HSE06 run on oxygen vacancy near the interface of germanium (110) with GeO2, within a-GeO2, 4.4 Å beyond interface 1, first shell of 2 Ge (remark: one site in one model; a metastable level; this method missed its lab check) finished: transition level above valence band of Ge (+2/+1) = 0.10 eV, transition level below conduction band of Ge (+2/+1) = 0.57 eV, transition level above valence band of amorphous GeO2 (+2/+1) = 3.37 eV, transition level below conduction band of amorphous GeO2 (+2/+1) = 1.81 eV
r2SCAN run on a Si vacancy near the interface of pseudomorphic Ge on Si(001), 7.5 Å into the Si from interface 1, at a site bonded to 4 Si (remark: one site in one model; one charge is only metastable; the same calculation in HSE06 missed its lab check) finished: transition level above valence band of Ge (0/-1) = -0.37 eV, transition level above valence band of Ge (-1/-2) = -0.27 eV
r2SCAN run on (V_O + 2H) defect near the interface of Al2O3 with the Ge(001) substrate, 0.4 Å deep in a-Al2O3 from interface 1 (top (001) surface of Ge) (remark: one site in one model; one charge is only metastable; the passivant doesn't stay bonded at the defect; the same calculation in HSE06 missed its lab check) finished: transition level above valence band of Ge (0/-1) = 1.83 eV, transition level above valence band of Ge (0/-2) = 1.20 eV
HSE06 run on Ge vacancy near the HfO2/Ge(001) interface, in Ge, 7.5 Å from interface 1 (upper Ge(001) face in contact with HfO2), site coordinated by 4 Ge (remark: one site in one model; one charge is only metastable; not converged with the cell's size; this method missed its lab check) finished: transition level above valence band of Ge (-2/-3) = 0.69 eV, transition level below conduction band of Ge (-2/-3) = -0.03 eV, transition level above valence band of amorphous HfO2 (-2/-3) = 2.49 eV, transition level below conduction band of amorphous HfO2 (-2/-3) = 3.07 eV
TASK run on Ge vacancy near the SiO2/Ge(001) interface, 7.7 Å into the Ge from interface 1, at a site bonded to 4 Ge (remark: one site in one model; one charge is only metastable; not converged with the cell's size; the same calculation in HSE06 missed its lab check) finished: transition level above valence band of Ge (+1/0) = -0.36 eV, transition level above valence band of Ge (0/-1) = -0.08 eV, transition level above valence band of Ge (-3/-4) = 0.99 eV